{"compound": "TiSeS4", "space_group": "P2/m, No. 10", "method": "rev-vdW-DF2", "volume [Å³ per atom]": 20.2}
{"compound": "Cd6HgS7", "space_group": "R3m, No. 160", "method": "PET-OMAD-S+D3(BJ) (machine-learned potential)", "volume [Å³ per atom]": 24.1}